According to HISS, the (010) surface of Y6Rh5Cu (Cmmm) (7.2 Å film) has a work function Φ of 3.50 eV.
At the HSE06 level, Mn2Pt6Ni (#69) (remark: not the ground state) shows a near-Fermi-level density of states (DOS, window half-width ≈ 0.4 eV) of 0.382 states/eV per atom, a spin polarisation near the Fermi level of -0.23 % and a highest spin magnetic moment among all atomic sites of 4.167 Bohr magnetons.
At the LDA level, a hafnium atom occupying an yttrium lattice site (Hf_Y) (site 1 of 2) in YSi3 (#139) (25% Hf substitution) shows a near-Fermi-level density of states (DOS, window half-width ≈ 0.4 eV) of 0.411 states/eV per atom.
According to HSE06, the (100) surface of Nb3V5 (Cmmm) (7.8 Å film) has a near-Fermi-level density of states (DOS, window half-width ≈ 0.2 eV) of 0.756 states/eV per atom.
At the PBEsol level, chromium on a lattice site (Cr_Ge) (site 2 of 2) in 4H-Ge (on 1 of 32 sublattice sites) (remark: doubtful: the moment doesn't fit the electron count, so bands are partly filled on this k-mesh) shows a total magnetic moment per cell of 2.263 Bohr magnetons and a highest spin magnetic moment among all atomic sites of 2.533 Bohr magnetons.
At the SevenNet-l3i5 (machine-learned potential) level, the (010) surface of ScBiSe3 (P21/m) (7.9 Å film) shows an E_surf of 0.40 J/m².
In experiments on Y2O3 (cubic, Ia-3), the mean surface energy is 1.66 J/m² (surface enthalpy). According to HSE06, A-type Y2O3(10-11) (film thickness 11.1 Å) has an E_surf of 1.92 J/m².
At the PBEsol level, MnCoPd3Ni3 (#99) shows a near-Fermi-level density of states (DOS, window half-width ≈ 0.4 eV) of 1.171 states/eV per atom, a spin polarisation near the Fermi level of -46.69 % and a highest spin magnetic moment among all atomic sites of 3.480 Bohr magnetons.